Simulation summary

According to r2SCAN meta-GGA, a neutral C(i) center in K2FeC4O4 (#70) (44-atom supercell) has a largest host-atom relaxation distance of 0.609 angstrom.
According to rev-vdW-DF2, BaSb2O4 (#12) has an electron effective mass of 2.54 mₑ.
According to DFT (PBEsol), calcium lanthanum bismuth oxide (Ca2LaBiO6) (#148) has a static k value of 16.
At the DFT (PBEsol) level, a S(C) center (site 1 of 3) in chromium zirconium tantalum carbide (CrZrTaC3) (#44) (1 of 15 replaced) shows a lattice parameter a of 3.148 angstrom, a lattice parameter b of 4.517 angstrom, a unit cell dimension c of 9.379 angstrom, an average nearest-neighbor distance at the 6-coordinate dopant site of 2.427 angstrom and a volume change per atom of 2.752 %.